{"formula": "a-InGaZnO4 model prepared by cooling at 3 K/ps", "case": "Ga atom (bonded to 4 O; 3.26 Å from the defect) at an O vacancy (charge +2; the missing O was bonded to 2 In, 1 Ga and 1 Zn; nearest metals Zn at 2.0 Å, In at 2.4 Å, Ga at 2.6 Å, In at 2.8 Å and Zn at 3.2 Å)", "xc": "HSE06 on r2SCAN geometries", "remark": "such values missed their lab check; a learned potential made the glass", "NQCC C_Q for Ga-71 [MHz]": 9.5}